initially bare Si0.5Ge0.5(100), with buckled dimers (p(2×2)), after adsorbing 0.8 HF per nm², 1.23 nm² cell; r2SCAN+rVV10 (remark: from a provisional projection; one random arrangement of the alloy); ICOHP before modification, averaged over the intact back bonds to the Ge and Si neighbors of surface Si that goes on to bind 1 added F: -5.58 eV; ICOHP_avg of unbroken back bonds to Ge and Si (modified surface, surface Si bonded to 1 added F): -5.36 eV